Calculated properties

1. orthorhombic Hf₂NbVO₈ in Cmm2, -3% uniaxial strain along [100]: GGA-PBEsol distance from oxygen to the furthest atom in its first coordination sphere 2.133 Å, average transverse strain 0.527 %
2. orthorhombic ditantalum pentoxide in Cmmm, -1.6% biaxial strain in the (001) plane: DFT-LDA distance from oxygen to the furthest atom in its first coordination sphere 2.145 Å, ε⊥ (normal to the (001) plane) 0.183 %
3. monoclinic SnSi₂O₆ in C2, -2.4% biaxial strain in the (100) plane: GGA-PBEsol distance from oxygen to the furthest atom in its first coordination sphere 1.640 Å, ε⊥ (normal to the (100) plane) 1.897 %
4. orthorhombic ordered Hf₀.₂₅Zr₀.₇₅O₂ in Pmm2, -2% biaxial strain in the (001) plane: GGA-PBEsol distance from oxygen to the furthest atom in its first coordination sphere 2.619 Å, ε⊥ (normal to the (001) plane) 0.961 %
5. IrWO5 in Amm2, +1.6% biaxial strain in the (001) plane: r²SCAN distance from oxygen to the furthest atom in its first coordination sphere 2.084 Å, ε⊥ (normal to the (001) plane) -0.592 %
6. orthorhombic TaOTe in Pmn2₁, at 7.5 GPa: GGA-PBEsol distance from oxygen to the furthest atom in its first coordination sphere 2.032 Å, volume change -5.280 %
7. orthorhombic perovskite barium metatitanate, -0.5% biaxial strain in the (001) plane: GGA-PBE distance from oxygen to the furthest atom in its first coordination sphere 1.996 Å, ε⊥ (normal to the (001) plane) 0.256 %
8. orthorhombic bismuth sesquioxide in Fdd2, +2% biaxial strain in the (010) plane, other dimensions held: GGA-PBEsol (remark: doubtful) distance from oxygen to the furthest atom in its first coordination sphere 2.260 Å
9. titanite (calcium titanosilicate) in C2/c, +4.5% biaxial strain in the (100) plane: GGA-PBEsol distance from oxygen to the furthest atom in its first coordination sphere 1.935 Å, ε⊥ (normal to the (100) plane) -1.819 %
10. monoclinic InGaO₃ in Cm, -3.6% uniaxial strain along [010]: GGA-PBE (remark: doubtful: the result may have an error that comes from the set-up or the analysis) distance from oxygen to the furthest atom in its first coordination sphere 2.189 Å
11. monoclinic ordered Mg₀.₂₅Zn₀.₇₅O in Pm, at 2 GPa: GGA-PBE distance from oxygen to the furthest atom in its first coordination sphere 2.011 Å, volume change -1.530 %
12. orthorhombic ordered Ta₀.₂₅Nb₀.₇₅O₂ in Pmmm, +2% biaxial strain in the (010) plane: GGA-PBE distance from oxygen to the furthest atom in its first coordination sphere 2.136 Å, ε⊥ (normal to the (010) plane) -0.907 %
13. orthorhombic Zn₂AgBiO₄ in Pmc2₁, +1.5% biaxial strain in the (001) plane: GGA-PBEsol distance from oxygen to the furthest atom in its first coordination sphere 2.160 Å, ε⊥ (normal to the (001) plane) -0.971 %
14. monoclinic Sc₂GaAlO₆ in Cm, -1.5% uniaxial strain along [100]: GGA-PBEsol distance from oxygen to the furthest atom in its first coordination sphere 2.245 Å, average transverse strain 0.241 %
15. monoclinic germanium(IV) oxide in C2/c, +1% biaxial strain in the (001) plane: GGA-PBEsol distance from oxygen to the furthest atom in its first coordination sphere 1.758 Å, ε⊥ (normal to the (001) plane) -0.312 %
16. TaWO5 in Amm2, +4.5% biaxial strain in the (100) plane: GGA-PBEsol distance from oxygen to the furthest atom in its first coordination sphere 2.131 Å, ε⊥ (normal to the (100) plane) -1.131 %
17. monoclinic ordered Ge₀.₇₅Si₀.₂₅O₂ in C2, +3% uniaxial strain along [100]: GGA-PBE distance from oxygen to the furthest atom in its first coordination sphere 1.770 Å, average transverse strain -0.619 %
18. orthorhombic Ba₂TiSnO₆ in Pmm2, +0.5% uniaxial strain along [001]: GGA-PBE distance from oxygen to the furthest atom in its first coordination sphere 2.107 Å, average transverse strain -0.110 %
19. orthorhombic Sr₂PdO₃ in Immm: GGA-PBE distance from oxygen to the furthest atom in its first coordination sphere 2.066 Å
20. orthorhombic diniobium pentoxide in Pmm2: GGA-PBE distance from oxygen to the furthest atom in its first coordination sphere 2.139 Å
21. coesite (SiO2) in C2/c, -1.5% biaxial strain in the (001) plane: GGA-PBEsol distance from oxygen to the furthest atom in its first coordination sphere 1.628 Å, ε⊥ (normal to the (001) plane) 0.830 %
22. monoclinic GeSi₂O₆ in C2, +1.5% uniaxial strain along [010]: GGA-PBE distance from oxygen to the furthest atom in its first coordination sphere 1.755 Å, average transverse strain -0.202 %
23. HfZrTiSiO8 in P2, +1% biaxial strain in the (100) plane: r²SCAN distance from oxygen to the furthest atom in its first coordination sphere 2.366 Å, ε⊥ (normal to the (100) plane) -1.141 %
24. monoclinic MnVO₂S₂ in Pm, at 4 GPa: GGA-PBEsol distance from oxygen to the furthest atom in its first coordination sphere 1.926 Å, volume change -4.453 %
25. orthorhombic WNbO₄ in Cmmm, +4.5% biaxial strain in the (001) plane: GGA-PBEsol distance from oxygen to the furthest atom in its first coordination sphere 2.131 Å, ε⊥ (normal to the (001) plane) -2.554 %
26. orthorhombic CrMnO₄ in Cmmm, -0.75% uniaxial strain along [100]: GGA-PBEsol distance from oxygen to the furthest atom in its first coordination sphere 1.891 Å, average transverse strain 0.128 %
27. monoclinic Sn₂GeSiO₈ in C2, +1.5% biaxial strain in the (100) plane: GGA-PBEsol distance from oxygen to the furthest atom in its first coordination sphere 1.967 Å, ε⊥ (normal to the (100) plane) -1.030 %
28. orthorhombic BaSrHfZrO₆ in Pmmm, -0.5% uniaxial strain along [001]: GGA-PBEsol distance from oxygen to the furthest atom in its first coordination sphere 2.075 Å, average transverse strain 0.135 %
29. orthorhombic ordered Hf₀.₂₅Ti₀.₇₅O₂ in Immm, +1.5% uniaxial strain along [010]: GGA-PBE distance from oxygen to the furthest atom in its first coordination sphere 2.086 Å, average transverse strain -0.194 %
30. WTi2VO8 in C2/m, +1% biaxial strain in the (010) plane: GGA-PBE distance from oxygen to the furthest atom in its first coordination sphere 2.048 Å, ε⊥ (normal to the (010) plane) -0.663 %
31. Fe2GaO4 in Imma: GGA-PBE distance from oxygen to the furthest atom in its first coordination sphere 2.070 Å
32. TiWO5 in Amm2, +2.4% biaxial strain in the (001) plane: r²SCAN distance from oxygen to the furthest atom in its first coordination sphere 2.023 Å, ε⊥ (normal to the (001) plane) -1.423 %